compound	system	theory	remark	result
otherwise H-covered Si(001)-2×1 with unrebonded SB steps	reaction SnCl4(g) → SnCl3* + Cl* (dissociative adsorption) at two neighbouring atoms of a step's edge (bare Si and bare Si), 4.73 nm² cell	rev-vdW-DF2//r2SCAN+rVV10	not checked against measurements	ΔE$_{rxn}$ from the separated reactants to the product, at the most favourable site found -3.08 eV
amorphous Si$_3$N$_4$ film surface with NH$_2$ and NH site densities of 4.3 and 4.3 nm⁻², respectively	reaction N-H* + SiH3(NSi2H6) → N-SiH3* + disilazane, supercell area of 1.16 nm²	optB88-vdW//r2SCAN+rVV10	not checked against measurements; its edge-sharing tetrahedra may be unusually reactive; one patch of a glass that a learned potential made; the slab has a lower form	ΔE$_{rxn}$ (separated reactants → adsorbed products) -0.88 eV; reaction energy to the fully separated products, referenced to the separated reactants -0.28 eV; E$_{des}$ of the gaseous product 0.60 eV
the reaction Al(N(CH3)2)* + H* → Al* + HN(CH3)2* on Al-terminated θ-CuAl2(001)	-	r2SCAN+rVV10//rev-vdW-DF2	this method puts whole depositions too far uphill	ΔE$_r$ (each adsorbed species calculated separately) -0.21 eV
amorphous SiO2 with 4.1 OH per nm²	reaction O-H* + Ru(EtCp)2 → O-Ru(EtCp)* + EtCpH (Ru(EtCp)2 = bis(ethylcyclopentadienyl)ruthenium) at a full inhibitor layer of (3-aminopropyl)triethoxysilane (bound by APTES + H* → SiC7H18NO2* + C2H6O; 1.4 per nm²), 1.45 nm² cell	r2SCAN+rVV10	not checked against measurements; one patch of a glass that a learned potential made; the slab has a lower form	ΔE$_{rxn}$ (separated reactants → adsorbed products) 1.14 eV
CCHCH(O)CHCCC* → CCHCH(O)CHCC* + C* on Ru(10$\bar{1}$1)	-	rev-vdW-DF2	not checked against measurements	ΔE$_r$ (each adsorbed species calculated separately) -0.81 eV
dissociation of adsorbed SiClF$_3$ into SiClF$_2$* and F* on Si-terminated NbSi$_2$(10$\bar{1}$2)	-	rev-vdW-DF2	not checked against measurements	ΔE$_r$ (each adsorbed species calculated separately) -0.42 eV
*CHNH$_2$ → *NH$_2$ + *CH on the Al-terminated (100) facet of RuAl	-	optB88-vdW//rev-vdW-DF2	not checked against measurements	ΔE$_r$ (each adsorbed species calculated separately) -0.82 eV
the reaction RuCl2(CO)* → RuCl(CO)* + Cl* on Ru/Si-terminated CsCl-type RuSi(110)	-	rev-vdW-DF2	this method puts whole depositions too far uphill	ΔE$_r$ (each adsorbed species calculated separately) 0.14 eV
surface reaction HfI$_3$(a) → HfI$_2$(a) + I(a) on the Si termination of HfSi(210) (unit cell axes b < c < a)	-	r2SCAN+rVV10//rev-vdW-DF2	this method puts whole depositions too far uphill	ΔE$_r$ (each adsorbed species calculated separately) 0.65 eV
PH$_3$(ads) → PH$_2$(ads) + H(ads) on CoSi(100) with mixed Co/Si termination	-	r2SCAN+rVV10//rev-vdW-DF2	not checked against measurements; the slab's lower magnetic state isn't used	ΔE$_r$ (each adsorbed species calculated separately) 0.16 eV
CC(O)O* → CO$_2$* + C* on Ir(111)	-	RPBE//rev-vdW-DF2	not checked against measurements	ΔE$_r$ (each adsorbed species calculated separately) -0.51 eV
HCl(ads) + O(ads) → OH(ads) + Cl(ads) on Al-terminated Al$_3$Ta(110)	-	rev-vdW-DF2	not checked against measurements	ΔE$_r$ (each adsorbed species calculated separately) -1.24 eV
otherwise clean pseudomorphic Si$_{0.5}$Ge$_{0.5}$(001)-2×1 on Si (−2.0% in-plane strain)	reaction H* + H* → H2(g) (recombinative desorption) at the two atoms of one dimer (Ge-H and Ge-H), surface supercell of 2.36 nm²	rev-vdW-DF2//r2SCAN+rVV10	not checked against measurements; one random arrangement of the alloy; other bonds change too; the surface rearranged as it relaxed	ΔE$_{rxn}$ (separated products) 0.81 eV; energy change of reaction up to the adsorbed products 0.75 eV; desorption energy of the gas-phase product 0.06 eV
the reaction CHNH* → CNH* + H* on Si/Ti-terminated C54-TiSi2(131) (axes a < b < c)	-	RPBE//rev-vdW-DF2	not checked against measurements	ΔE$_r$ (each adsorbed species calculated separately) 0.58 eV
reaction PhMe* → cyclo[C(CH2)CHCHCHCHCH]* + H* on Mo(110)	-	optB88-vdW//rev-vdW-DF2	not checked against measurements	ΔE$_r$ (each adsorbed species calculated separately) -0.66 eV
amorphous HfO$_2$ with 6.7 OH/nm²	reaction Ru(chd)(CO)3 → Ru(chd)(CO)2* + CO (Ru(chd)(CO)3 = tricarbonyl(1,3-cyclohexadiene)ruthenium), supercell area of 1.19 nm²	rev-vdW-DF2//r2SCAN+rVV10	not checked against measurements; one patch of a glass that a learned potential made	ΔE$_{rxn}$ (separated reactants → adsorbed products) 0.36 eV; reaction energy to the fully separated products, referenced to the separated reactants 0.51 eV; E$_{des}$ of the gaseous product 0.15 eV
hydrogen-passivated germanium (001) surface with 2×1 periodicity	reaction SiH2(g) + H* → SiH3* (insertion in a surface bond) at a surface Ge atom, surface supercell of 2.56 nm²	ωB97M-V//r2SCAN+rVV10 with a CCSD(T) cluster correction	not checked against measurements; a structure isn't fully relaxed	energy change on going from the separated reactants to the product -2.88 eV
amorphous SiO2 with one OH group to six Si (modelled as Si36O75H6)	reaction Si-OH + HF → Si-F + H2O of one molecule with one Si-OH bond, lowest found in a search over such bonds	PBE0-D3(BJ) on r2SCAN+rVV10 geometries	the same calculation in r2SCAN+rVV10 missed its lab check on reaction energies; the glass is a bond-switching model	energy of reaction (referenced to the free gas and pristine glass, with the byproduct desorbed to the gas phase, negative when favorable) -0.33 eV
AlClF(ads) → AlF(ads) + Cl(ads) on RhAl(110) with mixed Al/Rh termination	-	RPBE//rev-vdW-DF2	this method puts whole depositions too far uphill	ΔE$_r$ (each adsorbed species calculated separately) 0.17 eV
clean Si(001)-2×1, with one P atom in the nearest like top site that isn't bonded to the site	reaction PH3(g) → PH2* + H* (dissociative adsorption) at the two atoms of one dimer (bare Si and bare Si), 2.36 nm² cell	r2SCAN+rVV10	not checked against measurements	energy change on going from the separated reactants to the product -2.43 eV
the reaction AlH(CH3)2* → Al(CH3)2* + H* on Al-terminated Al3Ti(110)	-	r2SCAN+rVV10//rev-vdW-DF2	this method puts whole depositions too far uphill	ΔE$_r$ (each adsorbed species calculated separately) 0.07 eV
F-transfer step from adsorbed AlH$_3$F to the W(110) surface, AlH$_3$F* → AlH$_3$* + F*	-	RPBE//rev-vdW-DF2	this method puts whole depositions too far uphill	ΔE$_r$ (each adsorbed species calculated separately) 1.09 eV
H-passivated Si$_{0.75}$Ge$_{0.25}$(001)-2×1, except at the reaction site, pseudomorphic to Si with −1.0% in-plane strain	reaction Cl* + H* → HCl(g) (recombinative desorption) at the two atoms of one dimer (Ge-Cl and Ge-H), surface supercell of 2.36 nm²	rev-vdW-DF2//r2SCAN+rVV10	not checked against measurements; one random arrangement of the alloy	ΔE$_{rxn}$ (separated products) 1.83 eV; energy change of reaction up to the adsorbed products 1.56 eV; desorption energy of the gas-phase product 0.27 eV
the reaction AlBr* + H* → Al* + HBr* on Al-terminated γ-TiAl(110)	-	RPBE//rev-vdW-DF2	this method puts whole depositions too far uphill	ΔE$_r$ (each adsorbed species calculated separately) 2.42 eV